Computed values

At the RPBE on r2SCAN+rVV10 geometries level, a shorted MIM capacitor with a wurtzite AlN(0001) dielectric and Pt(111) electrodes (8 cation planes thick, fcc Pt strained to fit the film, abrupt single-domain model, with 1/3 N removed and 1/3 O added for each outermost cation at its top interface, polarized away from the top interface) (remark: not checked against measurements; an electrode reconstructed; an electrode reconstructed in the reference capacitor; includes any change in the interface's reconstruction) shows a change in total energy upon N replacement at the stoichiometric interface, relative to N$_{2}$ and O$_{2}$ at 0 K, uncorrected of -3.67 eV per N replaced.
According to PBEsol on r2SCAN+rVV10 geometries, a shorted MIM capacitor with a wurtzite Al$_{0.67}$Sc$_{0.33}$N(0001) dielectric and Mo(110) electrodes (8 cation planes thick, ordered alloy with zigzag chains of the rarer cation, bcc Mo strained to fit the film, abrupt single-domain model, with 1/3 N removed and 1/3 O added for each outermost cation at its top interface, polarized away from the top interface) (remark: not checked against measurements; includes any change in the interface's reconstruction) has a change in total energy upon N replacement at the stoichiometric interface, relative to N$_{2}$ and O$_{2}$ at 0 K, uncorrected of -2.44 eV per N replaced.